Simulation summary

Crystal  Space group  Method  Optical dielectric constant (real part, 633 nm)  Imaginary relative permittivity (2nk) at 633 nm
La₂MgGa₇  P4̄m2  DFT-r2SCAN  0.22  28
ScVCo  Imma  DFT-r2SCAN  -4.0  28
Hf4InC3  P63/mmc  DFT-r2SCAN  3.9  22
AgAuSn₂  R3m  DFT-r2SCAN  -25  16
Ca₂MgZn₉  R3̄m  DFT-r2SCAN  -16  19
YbPdSb  F4̄3m  DFT-r2SCAN  9.2  4.1
YCoSi₂  Cmcm  DFT-r2SCAN  1.8  11
Hf2PdZn3  P6/mmm  DFT-r2SCAN  -1.7  17
WPd4  R-3m  DFT-r2SCAN  -17  27
Rb₂Mo₃As₃  P6̄m2  r²SCAN+rVV10  17  9.0
La₃Cu₄Si₄  Immm  DFT-r2SCAN  9.1  19
Y₂Cu₃Ga₅  Ibam  DFT-r2SCAN  0.51  15